Calculated properties

Hg2CdSeTe2 in P3m1; PBEsol; formation energy: -0.3 eV per atom
Ti2Pt2In in P4/mbm; LAK; density of states within about 0.2 eV of the Fermi level: 0.607 states/eV per atom
Al8P7As in Fmm2; GFN1-xTB (tight binding); volume: 21 Å³ per atom
Mg2Pb2S2TeSe in Pm; PET-OMat-S (machine-learned potential) (remark: without LO-TO splitting); highest zone-center phonon frequency: 349 cm⁻¹